DFT results

compound  space group  functional  result  observed
layered hexagonal scandium nitride  -  HSE06  calculated minimum direct band gap 2.245 eV  ScN (rock-salt, Fm-3m): smallest direct gap 2.1 eV
tetragonal Sc$_{2}$O$_{2}$Se  I4/mmm  rSCAN  CBM effective mass 3.24 mₑ  -